Calculated properties

We ran PBEsol on monoclinic C2GeSi4Sn5 (#8) (+2% biaxial strain in the (001) plane, other dimensions held) and found that its lowest optical phonon frequency at Γ (imaginary shown as negative) is 56.50 cm⁻¹.
When trigonal PbSiSn2 (#156) (at 3 GPa) is calculated with r2SCAN, the lowest optical phonon frequency at Γ (imaginary shown as negative) is 18.78 cm⁻¹.
When rhombohedral InLiO6Sn2 (#146) is calculated with r2SCAN, the lowest optical phonon frequency at Γ (imaginary shown as negative) is 148.9 cm⁻¹, the one-third of the trace of the high-frequency dielectric tensor is 4.083, the directionally averaged long-wavelength refractive index is 2.021 and the optical anisotropy Δn (n_e − n_o) is -0.026.
We ran PBE0-1/3 on triclinic AgInSeSnTe3 (#1) and found that its lowest optical phonon frequency at Γ (imaginary shown as negative) is 41.61 cm⁻¹.
When orthorhombic CaGaPt2Sr (#44) (-0.5% biaxial strain in the (010) plane) is calculated with r2SCAN, the lowest optical phonon frequency at Γ (imaginary shown as negative) is 84.87 cm⁻¹.
We ran GAM on tetragonal AsBrCa3Cl2 (#123) (on the lattice of Ca3SbBrCl2) and found that its lowest optical phonon frequency at Γ (imaginary shown as negative) is -93.23 cm⁻¹, its one-third of the trace of the high-frequency dielectric tensor is 4.421, its directionally averaged long-wavelength refractive index is 2.103 and its optical anisotropy Δn (n_e − n_o) is -0.058.
We ran PBEsol on tetragonal MgPd2Y (#123) and found that its lowest optical phonon frequency at Γ (imaginary shown as negative) is 101.8 cm⁻¹.
We ran B3LYP on monoclinic Ca2GeSe4Sn (#10) and found that its lowest optical phonon frequency at Γ (imaginary shown as negative) is -72.16 cm⁻¹.
We ran PET-OMat-S (machine-learned potential) on orthorhombic Cs2S2Te (#36) and found that its lowest optical phonon frequency at Γ (imaginary shown as negative) is 30.14 cm⁻¹.
When monoclinic AgTe2Y (#12) is calculated with PBEsol (remark: doubtful: it relaxed to a cell whose proportions differ from the given one's by over 8%), the lowest optical phonon frequency at Γ (imaginary shown as negative) is 61.16 cm⁻¹, the one-third of the trace of the high-frequency dielectric tensor is 16.00 and the directionally averaged long-wavelength refractive index is 4.000.
We ran r2SCAN on orthorhombic Si3Ti2V (#38) (-1.6% biaxial strain in the (100) plane) and found that its lowest optical phonon frequency at Γ (imaginary shown as negative) is 168.5 cm⁻¹.
We ran HISS on Y2Ir2Ga (Immm) and found that its lowest optical phonon frequency at Γ (imaginary shown as negative) is 88.77 cm⁻¹.